Simulation summary

Formula & Space group & Case & Method & Remark & Result \\
\hline
tetragonal Mg$_2$CdZnO$_4$ & P4/mmm & +1% equibiaxial strain in (110) & MACE-MPA-0 (machine-learned potential) & - & strain energy per atom 1.817 meV atom⁻¹; average of the two in-plane principal stresses (tension taken as positive) 2.613 GPa \\
Li4AlTaO6 & Amm2 & +3% biaxial strain in the (100) plane, other dimensions held & PBEsol & doubtful & strain energy per atom 7.831 meV atom⁻¹ \\
t-zirconium(IV) oxide & - & -1.2% equibiaxial strain in (110) & MACE-MPA-0 (machine-learned potential) & - & strain energy per atom 4.207 meV atom⁻¹; average of the two in-plane principal stresses (tension taken as positive) -4.939 GPa \\
C15b MgCu$_4$Sn & - & +1.5% [110] uniaxial strain, lateral dimensions fixed & PBE & - & strain energy per atom 1.527 meV atom⁻¹; longitudinal stress in uniaxial tension (+) or compression (−) 2.415 GPa \\
In4GaP4As & Cm & +2% biaxial strain in the (001) plane & SevenNet-l3i5 (machine-learned potential) & - & strain energy per atom 6.771 meV atom⁻¹; average of the two in-plane principal stresses (tension taken as positive) 2.050 GPa \\
tetragonal KLaRu$_2$O$_6$ & P4/mmm & shear strain of +3.6% between the [110] and [001] directions & MACE-MPA-0 (machine-learned potential) & - & strain energy per atom 3.170 meV atom⁻¹; shearing stress (τ) 2.207 GPa \\
orthorhombic NaAgH$_2$O$_2$ & Pma2 & +1.2% equibiaxial strain in (010) & PBEsol & - & strain energy per atom 0.396 meV atom⁻¹; average of the two in-plane principal stresses (tension taken as positive) 0.785 GPa \\
BaCaMg2Zn2 & Amm2 & +1% biaxial strain in the (100) plane & MACE-MPA-0 (machine-learned potential) & - & strain energy per atom 0.796 meV atom⁻¹; average of the two in-plane principal stresses (tension taken as positive) 0.476 GPa \\